TASK on r2SCAN geometries predicts that β-Ga2O3 (C2/m) with V on 8.33% of the Ga sites (3.2×10²¹ cm⁻³) (periodic array of neutral dopants, site beside 6 O, at the undoped r2SCAN lattice, no spin-orbit coupling) (remark: not checked against measurements) has a calculated centroid of the lowest majority-spin V-d-derived gap state relative to E_VBM of 2.52 eV, a calculated bottom of the lowest majority-spin V d level in the gap (above the valence band edge) of 2.30 eV, a calculated top of the lowest majority-spin V d level in the gap above the valence band edge of 2.73 eV, a filling of the lowest in-gap V d level (majority spin) of 100 % and a share on V of the lowest majority-spin V d level in the gap of 87 %.